With G0W0 with the Bethe-Salpeter equation (from r2SCAN), we obtain for AlMoO4F (C2/c) (remark: estimated for the indirect exciton, with the direct one at 4.55 eV) a calculated optical band gap (G0W0-BSE) of 4.43 eV.

Calculations on TlBaF5 (C2/c) with G0W0 with the Bethe-Salpeter equation (from r2SCAN) yield a calculated optical band gap (G0W0-BSE) of 5.09 eV, a lowest direct excitonic transition energy from G₀W₀ and the Bethe–Salpeter equation of 5.16 eV and a calculated binding energy of the exciton associated with the optical gap of 1.00 eV.